First-principles data

MoReS3Se (space group P3m1), -1.5% biaxial strain in the (0001) plane, other dimensions held by PBE+D3(BJ) → mean NN distance 2.411 Å, minimum distance from Re to its nearest neighbors 2.360 Å, maximum distance from Re to its first-shell neighbors 2.586 Å
WTe2, 2D sheet, +0.8% biaxial strain in its plane by PBEsol → mean NN distance 2.718 Å, out-of-plane distance between the outermost atoms 3.604 Å, minimum distance from Te to its nearest neighbors 2.718 Å, maximum distance from Te to its first-shell neighbors 2.718 Å
Bi2O2Te (space group I4/mmm), on the lattice of Bi2O2Se by LDA → mean NN distance 2.476 Å, average Te-site bond length (20 nearest neighbors) 3.499 Å
Mg3SSe2 (space group P3m1), -1.5% uniaxial strain along [11-20], other dimensions held by PBE → mean NN distance 2.513 Å, minimum distance from Mg to its nearest neighbors 2.457 Å, maximum distance from Mg to its first-shell neighbors 2.583 Å
HfZr3O8 (space group P-4m2), +6.75% shear strain between [001] and [110] by PBEsol → mean NN distance 2.064 Å, minimum distance from O to its nearest neighbors 2.055 Å, maximum distance from O to its first-shell neighbors 2.075 Å
PdTaNbTe6, 2D sheet by PBE → mean NN distance 2.734 Å, out-of-plane distance between the outermost atoms 4.282 Å, unit-cell edge length a 3.591 Å, b-axis lattice constant 20.23 Å, average Te-site bond length (3 nearest neighbors) 2.810 Å
SrPbTi2O6 (space group P4/mmm), on the lattice of SrPbSn2O6 by PBE → mean NN distance 2.222 Å, average Ti-site bond length (6 nearest neighbors) 2.058 Å
Ba2ScTaO6 (space group P4/mmm), -3.6% biaxial strain in the (001) plane, other dimensions held by PBE → mean NN distance 2.139 Å, minimum distance from Sc to its nearest neighbors 1.991 Å, maximum distance from Sc to its first-shell neighbors 2.228 Å
BiNi (space group P63/mmc), on the lattice of BiPd by PBE → mean NN distance 2.880 Å, average Ni-site bond length (8 nearest neighbors) 2.881 Å
Pt2GeSi (space group P21/m), +3.38% shear strain between [010] and [001] by PBE → mean NN distance 2.452 Å, minimum distance from Ge to its nearest neighbors 2.533 Å, maximum distance from Ge to its first-shell neighbors 3.069 Å
MoReS2Se2 (space group Pm), +2.4% biaxial strain in the (001) plane, other dimensions held by PBE+D3(BJ) → mean NN distance 2.445 Å, minimum distance from Se to its nearest neighbors 2.494 Å, maximum distance from Se to its first-shell neighbors 2.581 Å
NaCuO (space group I4/mmm), +3% uniaxial strain along [100], other dimensions held by PBE → mean NN distance 2.038 Å, minimum distance from O to its nearest neighbors 1.859 Å, maximum distance from O to its first-shell neighbors 1.860 Å
Cu2O (space group Pn-3m), +4.5% shear strain between [001] and [110] by PBE → mean NN distance 1.865 Å, minimum distance from Cu to its nearest neighbors 1.863 Å, maximum distance from Cu to its first-shell neighbors 1.870 Å
Ti2SiGe (space group P2/m), -3.6% uniaxial strain along [100], other dimensions held by PBE → mean NN distance 2.604 Å, minimum distance from Si to its nearest neighbors 2.586 Å, maximum distance from Si to its first-shell neighbors 2.880 Å
TiGa3 (space group Pm-3m), on the lattice of ScGa3 by r2SCAN → mean NN distance 2.882 Å, average Ti-site bond length (12 nearest neighbors) 2.882 Å
Al2SbPO8 (space group P222), on the lattice of Al2BiPO8 by PBE+D3(BJ) → mean NN distance 1.738 Å, average Sb-site bond length (4 nearest neighbors) 1.944 Å
TiReS4 (space group P-6m2), on the lattice of WReS4 by PBE+D3(BJ) → mean NN distance 2.390 Å, average Ti-site bond length (6 nearest neighbors) 2.388 Å
GeSnS2Se2, 2D sheet, -1.2% biaxial strain in its plane by PBEsol → mean NN distance 2.497 Å, out-of-plane distance between the outermost atoms 3.219 Å, minimum distance from Ge to its nearest neighbors 2.457 Å, maximum distance from Ge to its first-shell neighbors 2.534 Å
BaSrHfSnO6 (space group Pmmm), +1.6% uniaxial strain along [010], other dimensions held by r2SCAN → mean NN distance 2.235 Å, minimum distance from O to its nearest neighbors 2.066 Å, maximum distance from O to its first-shell neighbors 2.082 Å
VNbO4 (space group Cmmm), on the lattice of CrNbO4 by PBEsol → mean NN distance 1.962 Å, average V-site bond length (6 nearest neighbors) 1.962 Å
SnW2MoS8 (space group P3m1), -3% uniaxial strain along [11-20], other dimensions held by r2SCAN+D3(BJ) → mean NN distance 2.428 Å, minimum distance from W to its nearest neighbors 2.409 Å, maximum distance from W to its first-shell neighbors 2.432 Å
rock salt LaP, +3% biaxial strain in the (001) plane, other dimensions held by PBEsol → mean NN distance 2.990 Å, minimum distance from La to its nearest neighbors 2.990 Å, maximum distance from La to its first-shell neighbors 3.080 Å
Pt3PdGe2Si2 (space group Pm), +3% biaxial strain in the (001) plane, other dimensions held by PBEsol → mean NN distance 2.472 Å, minimum distance from Ge to its nearest neighbors 2.505 Å, maximum distance from Ge to its first-shell neighbors 3.075 Å
NbMo2 (space group P-3m1), on the lattice of WMo2 by PBEsol → mean NN distance 2.714 Å, average Nb-site bond length (8 nearest neighbors) 2.721 Å